| Crystal | Space group | Case | Theory | Remark | Result |
|---|---|---|---|---|---|
| CuCrO2 | C2/m | +0.5% biaxial strain in the (001) plane | PBEsol | doubtful | hole mass (harmonic mean over directions) 2.655 m_e |
| L12 Cu3Pd | Pm-3m | - | PET-OMAD-S (machine-learned potential) | - | lowest optical phonon at the zone centre (negative if imaginary) 147.2 cm⁻¹ |